complex of one oxygen vacancy and 2 fluorine atoms near the m-HfO$_2$(001)/a-SiO$_2$ interface, m-HfO$_2$ side of interface 1, defect-interface separation 0.2 Å by hybrid DFT (HSE06) (remark: one site in one model; shallow levels aren't counted; includes a wider rearrangement of the stack) → stable charge with the Fermi level at the VBM of monoclinic HfO2 0.00 e, stable charge with the Fermi level at the CBM of monoclinic HfO2 -2 e
bare monoclinic HfO2(-111), surface O atom (bonded to 2 Hf, and to Si of the adsorbate; 0.1 Å above the adsorbate-free surface's top heavy atom) beside reacted SiMe3(NHSiMe3) (split into C3H9Si (on O) and C3H10NSi (on Hf)), coverage 0.76 per nm² by r2SCAN ΔSCF on r2SCAN+rVV10 geometries (remark: its lab check passed, but had no case like this; other products may be lower) → core-level O 1s binding energy (from the vacuum level of the adsorbate-free surface, calibrated to one measured line) 536.25 eV, core-level O 1s binding-energy shift (relative to the substrate's own line) 0.76 eV, initial-state part of the O 1s shift (relative to the substrate's own line) 0.13 eV, final-state (screening) part of the O 1s shift (relative to the substrate's own line) 0.63 eV
gaseous CF2ICF2I, name: tetrafluoro-1,2-diiodoethane by ωB97M-V//ωB97X-D3(BJ) (remark: not checked against measurements) → adiabatic ionization energy (the cation is rearranged) 9.54 eV, vertical electron affinity 0.52 eV, adiabatic electron affinity (the anion is in loosely held pieces) 1.99 eV, anion vertical detachment energy (the anion is in loosely held pieces) 3.37 eV
bare TiN(100) slab, reaction Si2Cl6 → SiCl3* + SiCl3*, 1.16 nm² supercell by rev-vdW-DF2//r2SCAN+rVV10 (remark: r2SCAN+rVV10 missed its lab check on barriers; the adsorbed molecule has a nearly broken bond) → activation barrier (from the adsorbed state) 0.54 eV
the reaction Ru(PhEt)(chd)* + O* → Ru(cyclo[C(CHCH3)CHCHCHCHCH])(chd)* + OH* on Ru(0001) precovered with 5.0 O per nm², 1.59 nm² cell, PhEt: ethylbenzene, chd: 1,3-cyclohexadiene by rev-vdW-DF2 (remark: this method missed its lab check on clean surfaces' barriers; the clean surface's cell may differ in width) → energy of the transition state less that on the clean surface, both relative to the gas 0.77 eV
bixbyite diindium trioxide (Ia$\bar{3}$, no. 206), diffusion of O-site S via O vacancies, path: the lowest for long-range travel, charge +2 by DFT-PBEsol (remark: not checked against measurements) → migration barrier 2.24 eV
low-density a-InGaZnO$_4$ model with ρ = 5.24 g·cm⁻³, O atom (neighbours Ga at 1.84 Å (which has 4 O), Ga at 1.85 Å (4 O), In at 2.16 Å (5 O); 2.94 Å from the defect) at an O vacancy (charge 0; the missing O was bonded to 2 Ga and 1 Zn; nearest metals Zn at 1.4 Å, Ga at 1.7 Å, Ga at 2.8 Å, Ga at 3.6 Å and In at 3.7 Å) by LAK on r2SCAN geometries (remark: such values missed their lab check; a learned potential made the glass) → quadrupole coupling C_Q of ¹⁷O 5.30 MHz, field-gradient asymmetry η 0.44
C-covered Ni(111) surface (atomic C adlayer), surface cell area 0.85 nm² by optB88-vdW//rev-vdW-DF2 (remark: not checked against measurements; the surface itself rearranges; may be far too high, as forms that rebuild the surface were set aside; the thin slab's top layer has slid) → mean formation energy per adsorbate (13.0 per nm², against CH4(g) and H2(g)) 1.86 eV
gas-phase dissociative electron attachment e⁻ + Ag(CNMe) → Ag + CNMe⁻ (as loosely held pieces), CNMe: methyl isocyanide by PBE0-D3(BJ)//ωB97X-D3(BJ) (remark: not checked against measurements) → thermochemical threshold energy at 0 K 0.63 eV
a (111) superlattice of perovskite SrTiO3 and LaAlO3, 3 and 1 cation planes in turn, stress-free, space group P1, pseudocubic axes a ≤ b ≤ c, single domain at 0 K and fixed strain by DFT (LDA) (remark: the same calculation in r2SCAN+rVV10 missed its lab check; a very soft mode makes the permittivity uncertain normal to the layers; the cell is polar, so this may be a frozen ferroelectric's response; omits the quantum motion that keeps real SrTiO3 non-polar) → mean static permittivity 61.7, static permittivity normal to the layers 64.6, static permittivity along a 57.9, static permittivity along b 70.8, static permittivity along c 56.6
Ga/Nb co-substituted Pca2₁ ZrO$_2$ (Ga on 3.12% of cation sites, Nb on 3.12% of cation sites), zero stress, single Zr$_{30}$GaNbO$_{64}$ SQS, homogeneous polarization switching via Pbcm, O ions crossing the cation planes by r2SCAN+rVV10 (remark: this method missed its lab check; real films switch at far lower fields) → intrinsic coercive field from the path's steepest slope (forward) 12.3 MV/cm, intrinsic coercive field from the path's steepest slope (backward) 12.2 MV/cm
amorphous 2:2:1 indium-gallium-zinc oxide, O atom (bonded to 3 In and 1 Ga; 3.71 Å from the defect) at interstitial H (charge +1; as a hydroxyl; nearest metals Zn at 2.4 Å, Zn at 2.4 Å, In at 2.7 Å, In at 3.4 Å and Ga at 3.5 Å) by DFT (r2SCAN) (remark: not checked against measurements; a learned potential made the glass; without the cell's charged background, about 0.2 eV higher per unit of positive charge; with the core hole its sign may differ) → initial-state O 1s binding-energy shift (relative to its element's mean in the defect-free film) 0.25 eV, initial-state O 1s binding-energy shift (relative to the same atom without the defect) 0.01 eV